{"formula": "LuCu2", "sg": "Imma, no. 74", "xc": "r2SCAN + Boltzmann transport", "remark": "this method missed its lab check", "phonon-limited resistivity at 373 K (along a) [μΩ cm]": 16.5, "phonon-limited resistivity at 373 K (along b) [μΩ cm]": 26.9, "phonon-limited resistivity at 373 K (along c) [μΩ cm]": 33.6, "phonon-limited resistivity at 373 K (averaged over directions) [μΩ cm]": 23.5}